Simulation summary

crystal & symmetry & method & shear modulus [GPa] & Young's modulus [GPa] \\
\hline
Ti6Mo2N9 & Immm, No. 71 & r2SCAN & 154 & 389 \\